ZrIrIn5 [P4/mmm] was studied in r²SCAN, where its L* (CIELAB colour) equals 77, its a* equals 1, its b* coordinate in CIELAB colour space equals 3 and its CIE 1976 a,b chroma equals 3.

Within r²SCAN, NaAlSe2 [I4/mcm, no. 140] is found to have a B/G ratio of 2.67, a longitudinal speed of sound of 3.58 km s⁻¹, a transverse speed of sound of 1.79 km s⁻¹, a mean sound velocity vm of 2.01 km s⁻¹, a Debye temperature of 210 K and a minimum lattice thermal conductivity κ_min of 0.49 W/m-K.

Ba3Pt3Sn [Cmcm, no. 63] was studied in r²SCAN, where its NN Pt–Pt separation equals 2.73 Å, its shortest Pt–Sn bond length equals 2.76 Å and its shortest Ba–Pt bond length equals 3.12 Å.

ordered Mg0.5Hg0.5S [Pmc21, no. 26] was studied in r²SCAN, where its bulk elastic modulus equals 58 GPa.

MnPd2Au9 [P4/mmm] was studied in r²SCAN, where its average atomic basin volume of manganese from Bader analysis equals 11.0 Å^3, its average atomic basin volume of palladium from Bader analysis equals 15.4 Å^3 and its average atomic basin volume of gold from Bader analysis equals 17.9 Å^3.

Within r²SCAN, CaPd2Al [P63/mmc, no. 194] is found to have a DOS(EF) of 0.39 per eV per atom.

Within r²SCAN, ordered SrIr2Sb0.5As1.5 [P-4m2, no. 115] is found to have an ε″ (interband, 0.5 eV) of 42, an ε″ (interband, 0.75 eV) of 36, an ε″ (interband, 1 eV) of 29, an ε″ (interband, 1.25 eV) of 25, an ε″ (interband, 1.5 eV) of 24 and an ε″ (interband, 2 eV) of 13.

Sr3Bi4 [Cmcm, no. 63] was studied in r2SCAN+rVV10, where its optical dielectric constant (real part, 633 nm) equals 1.7 and its absorptive part ε2 of the complex permittivity for 633 nm light equals 22.

FeRh4AgGa2 [P4/mmm, no. 123] was studied in r²SCAN, where its Fe 3d partial density of states at the Fermi level per eV per Fe atom equals 0.25, its Rh 4d partial density of states at the Fermi level per eV per Rh atom equals 0.47, its Ag 4d partial density of states at the Fermi level per eV per Ag atom equals 0.16, its Ga 4s partial density of states at the Fermi level per eV per Ga atom equals 0.022 and its Ga 4p partial density of states at the Fermi level per eV per Ga atom equals 0.12.

Y4Ga5Si2 [P2/m, no. 10] was studied in r²SCAN, where its Y 4d partial density of states at the Fermi level per eV per Y atom equals 0.69, its Ga 4s partial density of states at the Fermi level per eV per Ga atom equals 0.053, its Ga 4p partial density of states at the Fermi level per eV per Ga atom equals 0.32 and its Si 3p partial density of states at the Fermi level per eV per Si atom equals 0.17.

Y2AuGe2 [P4/mbm, no. 127] was studied in r²SCAN, where its DOS(EF) equals 0.44 per eV per atom.

Ta2Mo2O11 [R-3m, no. 166] was studied in r2SCAN+rVV10, where its electron density-of-states effective mass equals 1.4 m_0, its electron effective density of states (Nc) at room temperature equals 4.2e+19 per cm³, its spacing of the two lowest CBs equals 0.00 eV, its effective hole mass equals 3.4 m_0, its hole density-of-states effective mass equals 8.4 m_0 and its effective density of states for holes at room temperature equals 6.1e+20 per cm³.

Rb4ScNp3S8 [R-3m, no. 166] was studied in r2SCAN+rVV10, where its sulfur 3p occupation number per atom equals 4.8 and its occupied S 3p band center relative to the valence band maximum equals -3.38 eV.

Ti6RhBi2 [P-62m, no. 189] was studied in r²SCAN, where its bulk elastic modulus equals 107 GPa.

Zr2NiGe [P21/m] was studied in r²SCAN, where its unsigned quadrupole coupling constant (QCC) of Ge equals 9.43 MHz and its highest Ge NQR frequency equals 1.54 MHz.

Mn2O3F [Imma, no. 74] was studied in r2SCAN+U, where its electron density-of-states effective mass equals 0.60 m_0, its electron effective density of states (Nc) at room temperature equals 1.2e+19 per cm³, its splitting between the lowest CB and the next like-spin CB equals 1.29 eV, its ΔE from CBM to opposite-spin CBM equals 1.86 eV, its effective hole mass equals 2.3 m_0 and its hole density-of-states effective mass equals 4.8 m_0.